Simulation summary

MACE-MPA-0 (machine-learned potential) gives AuAg3Co3Rh in P-4m2 a lowest optical phonon frequency at Γ (imaginary shown as negative) of 78.14 cm-1. DFT-HSE06 gives Au2VNb2 in I4/mmm a lowest optical phonon frequency at Γ (imaginary shown as negative) of 63.75 cm-1. MACE-MPA-0 (machine-learned potential) gives TiCuAl2 in P4/mmm (remark: doubtful: it relaxed to a cell whose proportions differ from the given one's by over 8%) a lowest optical phonon frequency at Γ (imaginary shown as negative) of 124.3 cm-1. DFT-HSE06 gives GaReMoC in P-3m1 a lowest optical phonon frequency at Γ (imaginary shown as negative) of 50.71 cm-1.